Simulation summary

Y<sub>3</sub>Mg<sub>3</sub>CuAgGa in P-6, No. 174 / r2SCAN meta-GGA / 4s-projected electron count per Ga site in the occupied bands 1.3 / E<sub>F</sub>-referenced center of mass of the occupied Ga 4s partial DOS -6.21 eV / 4p-projected electron count per Ga site in the occupied bands 3.1 / E<sub>F</sub>-referenced center of mass of the occupied Ga 4p partial DOS -1.58 eV